tetragonal CrGe2 in #139; DFT (LDA); θD^el: 553.6 K
orthorhombic MgSe2 in #58; DFT-r2SCAN; θD^el: 295.3 K
tetragonal Cu2PtIr in #99; DFT-PBEsol; θD^el: 336.1 K
hexagonal PtIrLa in #187; GAM; θD^el: 194.6 K
YPdSi2 in R-3m; DFT-PBEsol; θD^el: 352.5 K
monoclinic GaIn3N2SbP in #8; PET-OMAD-S (machine-learned potential); θD^el: 270.1 K
monoclinic Lu3YSb2Se2 in #8; DFT-PBEsol; θD^el: 259.8 K
TaNbMoRh in F-43m; DFT-PBEsol; θD^el: 362.3 K
monoclinic SnPbBa2Se3S in #6; DFT-HSE06; θD^el: 169.9 K
tetragonal InAu2Cu in #123; DFT-r2SCAN; θD^el: 171.3 K
orthorhombic Sc3SeP2 in #71; DFT-HSE06; θD^el: 519.1 K
tetragonal GaP (gallium phosphide) in #107; DFT-PBEsol; θD^el: 366.6 K [experimental value: GaP (F-43m): Debye temperature = 444 K (from elastic constants)]